DFT results

Crystal & Case & Theory & Remark & Strongest attractive force pulling the copper atom back towards the surface [eV/Å] & Outward normal displacement of Cu at peak force [angstrom] & Trajectory angle to the surface normal upon detachment of the copper [degrees] & Lateral translational energy of Cu upon detachment from the surface [eV] & Slab kinetic energy at the moment of Cu escape [eV] & Greatest atomic displacement in the substrate at the instant the recoiling Cu escapes [angstrom] \\
\hline
clean Cu(100) surface after addition of 1.0 Cl/nm² & recoil ejection of Cu from the surface, Cu given 5.337 eV along the outward surface normal, 8 Cu-Cu and 1 Cu-Cl bonds to the rest of the surface, Δz = 1.67 Å below the highest atom, 1.01 nm² cell, 0 K, single run & r2SCAN molecular dynamics & - & 2.20 & 0.92 & 41 & 0.15 & 0.41 & 0.26 \\
bare Cu$_2$O(111) slab & recoil ejection of Cu from the surface, outward normal impulse on the copper atom, bound to 1 surface oxygen atom and recessed 1.23 Å from the highest atom, recoil energy 4.418 eV, one trajectory in a 1.24 nm² cell at 0 K & r2SCAN molecular dynamics & may be off, as the trajectory didn't conserve energy well & 1.36 & 2.34 & 24 & 0.07 & 0.50 & 0.55 \\